DFT results

monoclinic HfO2 (space group P21/c), In on Hf's site next to Sr on Hf's site; PBE0; metastable (2-/3-) level relative to the valence band maximum 2.06 eV